Calculated properties

orthorhombic ordered Hf0.5Zr0.5Au5Ag2 (space group Cmmm, no. 65)
functional: MS1
remark: doubtful: it includes the strain energy of another functional's geometry
ZrAu5Ag2–HfAu5Ag2 mixing energy (I4/mmm endmembers as reference): 0.248 meV/atom